{"formula": "ZnY2Se4", "sg": "I-42m", "xc": "DFT-PBE", "orientationally averaged effective hole mass (harmonic average) [mₑ]": 0.919}
{"formula": "CuAu-I ordered InGaAs2", "sg": "P-4m2", "case": "+1.5% biaxial strain in the (001) plane, other dimensions held", "xc": "PET-MAD-S 1.6 (machine-learned potential)", "remark": "without LO-TO splitting", "highest phonon wavenumber at q = 0 (without LO–TO splitting) [cm-1]": 232}